r2SCAN predicts that MoW₂H₃ (Cmcm) has an energy of formation of 0.13 eV per atom. r2SCAN gives K3WS4 (I-43m) an energy of formation of -1.14 eV per atom. RPA@r²SCAN predicts that MgAs₂O₆ (C2/m) has an energy of formation of -1.72 eV per atom. MACE-MPA-0 (machine-learned potential) predicts that Pd₄NiAu (P4/mmm) has an energy of formation of -0.02 eV per atom.